## a Σ5(210) grain boundary in Cu with S in hole 1
LDA (SIESTA, unrelaxed, minimal basis) results
specific grain boundary resistance: 1.178 fΩ m²

## Σ3(111) W GB with H inserted in cavity 1
r2SCAN (CP2K, on a learned potential's structure) results
specific grain boundary resistance: 1.415 fΩ m²

## Cu Σ5(210) GB + O_i (site 1) + O_i (site 2)
r2SCAN (CP2K, on a learned potential's structure) results
specific grain boundary resistance: 8.099 fΩ m²

## Ru (20-23) grain boundary (structure 2)
LDA (CP2K, on a learned potential's structure) results
specific grain boundary resistance: 0.7092 fΩ m²